DFT results

| formula | space group | functional | remark | E_f [eV atom⁻¹] |
|---|---|---|---|---|
| AgHZnP2O7 | P-1 | MACE-MPA-0 (machine-learned potential) | - | -1.86 |
| orthorhombic ordered W0.2Mo0.8C | Amm2, no. 38 | MACE-MPA-0 (machine-learned potential) | - | -0.09 |
| cubic Mg4ReGa | F-43m, no. 216 | PBE | - | 0.62 |
| Mn2NiCo | Pmm2 | PBE | - | 0.05 |
| Nb4As3P | C2 | r2SCAN | - | -0.87 |
| monoclinic Co7Cu | C2/m, no. 12 | PBEsol | - | 0.07 |
| orthorhombic Hf2TiCN2 | Imm2, no. 44 | PET-OMAD-S (machine-learned potential) | - | -1.66 |
| ZnSnN2 | P-6m2 | PBE+D3 | doubtful: it includes the strain energy of another functional's geometry | 0.66 |
| tetragonal ordered Sn0.5Ge0.5O | P4mm, no. 99 | r2SCAN+rVV10 | - | -1.26 |
| trigonal ScGe2SbSe5 | P3m1, no. 156 | LDA | - | -0.64 |
| hexagonal NbWMo2Se8 | P-6m2, no. 187 | rev-vdW-DF2 | - | -0.69 |
| GaAlAsBi | Pmm2 | rSCAN | - | -0.20 |
| tetragonal Ca6SnGeO2 | P4/mmm, no. 123 | SevenNet-l3i5 (machine-learned potential) | - | -1.60 |
| rhombohedral PbMgSe2 | R-3m, no. 166 | SevenNet-0 (machine-learned potential) | - | -0.88 |
| cubic Pd2SiO4 | Fd-3m, no. 227 | PBEsol | - | -1.04 |
| monoclinic Ga2Al3BN6 | Cm, no. 8 | LDA | doubtful: it includes the strain energy of another functional's geometry | -1.28 |
| hexagonal HfMoN2 | P-6m2, no. 187 | LDA | doubtful: it includes the strain energy of another functional's geometry | -1.48 |
| hexagonal LiCaP | P-62m, no. 189 | LDA | doubtful: it includes the strain energy of another functional's geometry | -1.11 |
| rhombohedral MgLi | R-3m, no. 166 | PBEsol | - | -0.03 |
| rhombohedral Au2Cl3 | R-3c, no. 167 | AM05 | doubtful: it includes the strain energy of another functional's geometry | 0.08 |
| tetragonal Cd3SnTe4 | P4/mmm, no. 123 | r2SCAN | - | -0.37 |
| rhombohedral Cu2HN | R3m, no. 160 | r2SCAN+rVV10 | doubtful: it includes the strain energy of another functional's geometry | 0.51 |
| monoclinic W3NbSe2Te6 | Pm, no. 6 | PET-MAD-S 1.6 (machine-learned potential) | doubtful: it includes the strain energy of another functional's geometry | -0.30 |
| tetragonal K2LiInCl6 | P4/mmm, no. 123 | PBE | doubtful: it includes the strain energy of another functional's geometry | -1.60 |